DFT results

* antipolar orthorhombic HfO₂ (Pbca) with Y substituting 6.25% of cation sites and 1.56% compensating O-site vacancies, dopants ordered plane by plane into adjacent cation planes perpendicular to the polar phase's c axis, no external stress, supercell composition Hf₃₀Y₂O₆₃: r²SCAN+rVV10 effective coordination number of Y 5.9, mean bond length of Y 2.228 Å, effective coordination number of Hf 6.8, mean bond length of Hf 2.134 Å, effective coordination number of O 3.4, mean bond length of O 2.136 Å